Within DFT-r2SCAN, CaYHfCu4Ge4 (Imm2) is found to have an average vacancy-set energy of 1.39 eV.

Within DFT-r2SCAN, tetragonal GdWSi (P4/nmm) is found to have an average vacancy-set energy of 2.11 eV.